Calculated properties

Task: estimate the PBE+D2 result for a (110)-oriented rock salt chromium(III) nitride surface in Fm-3m, no. 225 (4.3 Å film) (remark: not the ground state).
Answer: work function Φ 4.55 eV

Task: estimate the rev-vdW-DF2 result for an isolated sheet of tetragonal ordered FeSe0.5Te0.5 in P4mm, no. 99 (2 layers) (remark: doubtful).
Answer: work function Φ 4.41 eV

Task: estimate the LDA result for a (11-20)-oriented trigonal Si2CGe surface in P3m1, no. 156 (5.1 Å film).
Answer: work function Φ 5.16 eV

Task: estimate the PW91 result for a (101)-oriented tetragonal copper monoxide surface in P42/mmc, no. 131 (5.1 Å film).
Answer: work function Φ 5.70 eV
As measured, CuO (C2/c) has a work function of 5.34 eV (photoemission).

Task: estimate the LDA result for a (11-20)-oriented trigonal PtSeTe surface in P3m1, no. 156 (9.8 Å film).
Answer: work function Φ 5.23 eV

Task: estimate the r2SCAN+rVV10 result for a thin (100)-oriented layer of W2Ga5 (about 14 Å thick, with Si for the outermost Ga).
Answer: work function Φ 4.68 eV

Task: estimate the r2SCAN+rVV10 result for a (110)-oriented Heusler NbRu2Al surface (8.7 Å film).
Answer: work function Φ 4.58 eV

Task: estimate the PBEsol result for a (100)-oriented orthorhombic FeCoB2 surface in Pmn21, no. 31 (4.5 Å film).
Answer: work function Φ 5.22 eV